Within PET-MAD-S 1.6 (machine-learned potential), LiInO (No. 123) (+1.6% (110) biaxial strain) is found to have a ΔE vs. the undeformed cell of 6.428 meV atom⁻¹ and a mean in-plane stress σ_∥ (positive = tensile) of 4.334 GPa. AlGa2InAs4 (No. 115) (-3.6% strain applied along the [100] axis) was studied in GFN1-xTB (tight binding), where its ΔE vs. the undeformed cell equals 6.820 meV atom⁻¹ and its stress along the uniaxial loading direction (positive for tension) equals -2.652 GPa. B2 FeCo (+3% strain applied along the [111] axis) was studied in EAM (force field), where its ΔE vs. the undeformed cell equals 8.794 meV atom⁻¹ and its stress along the uniaxial loading direction (positive for tension) equals 7.810 GPa. Within MACE-MPA-0 (machine-learned potential), WTaN2 (No. 8) (-0.8% (001) biaxial strain) is found to have a ΔE vs. the undeformed cell of 1.195 meV atom⁻¹ and a mean in-plane stress σ_∥ (positive = tensile) of -2.047 GPa. cubic SrF2 (+0.5% (110) biaxial strain) was studied in PET-OMat-S (machine-learned potential), where its ΔE vs. the undeformed cell equals 0.305 meV atom⁻¹ and its mean in-plane stress σ_∥ (positive = tensile) equals 0.571 GPa. Within SevenNet-0 (machine-learned potential), CuPt-ordered AlGaAs2 (+2.4% (0001) biaxial strain) is found to have a ΔE vs. the undeformed cell of 10.11 meV atom⁻¹ and a mean in-plane stress σ_∥ (positive = tensile) of 2.742 GPa. Na2CO3 (C2/m) (+3.6% biaxial strain in the (100) plane) was studied in MACE-MPA-0 (machine-learned potential), where its ΔE vs. the undeformed cell equals 8.339 meV atom⁻¹ and its mean in-plane stress σ_∥ (positive = tensile) equals 2.858 GPa. A sheet of HfSe2 (+0.8% biaxial strain in its plane) was studied in DFT-PBE, where its ΔE vs. the undeformed cell equals 1.404 meV atom⁻¹ and its average in-plane stress (tensile positive) equals 0.674 N/m. Sn3STe2 (No. 164) (-1% strain applied along the [0001] axis) was studied in DFT-PBE, where its ΔE vs. the undeformed cell equals 0.436 meV atom⁻¹ and its stress along the uniaxial loading direction (positive for tension) equals -0.442 GPa. Within MACE-MPA-0 (machine-learned potential), Fe2NiB3 (Cmcm) (-1.5% biaxial strain in the (001) plane) is found to have a ΔE vs. the undeformed cell of 3.203 meV atom⁻¹ and a mean in-plane stress σ_∥ (positive = tensile) of -4.429 GPa. GaInPSb (No. 25) (+1% (001) biaxial strain) was studied in DFT-r2SCAN, where its ΔE vs. the undeformed cell equals 1.476 meV atom⁻¹ and its mean in-plane stress σ_∥ (positive = tensile) equals 0.908 GPa. CrTaO4 (I41md) (+2.4% biaxial strain in the (110) plane, other dimensions held) was studied in CHGNet 0.3.0 (machine-learned potential), where its ΔE vs. the undeformed cell equals 16.03 meV atom⁻¹ and its mean in-plane stress σ_∥ (positive = tensile) equals 9.222 GPa. α-Al2S3 (No. 169) (+2% (0001) biaxial strain, out-of-plane dimension fixed) was studied in DFT-PBE, where its ΔE vs. the undeformed cell equals 3.606 meV atom⁻¹ and its mean in-plane stress σ_∥ (positive = tensile) equals 1.245 GPa. VCuKN2 (No. 115) (+2% strain applied along the [110] axis) was studied in SevenNet-0 (machine-learned potential), where its ΔE vs. the undeformed cell equals 2.421 meV atom⁻¹ and its stress along the uniaxial loading direction (positive for tension) equals 2.530 GPa. NbTiSr2O6 (No. 87) (+2% [100] uniaxial strain, lateral dimensions fixed) was studied in MACE-MPA-0 (machine-learned potential), where its ΔE vs. the undeformed cell equals 4.201 meV atom⁻¹ and its stress along the uniaxial loading direction (positive for tension) equals 5.078 GPa. ZrHfO4 (No. 115) (+0.75% (001) biaxial strain) was studied in DFT-PBE, where its ΔE vs. the undeformed cell equals 2.195 meV atom⁻¹ and its mean in-plane stress σ_∥ (positive = tensile) equals 4.112 GPa.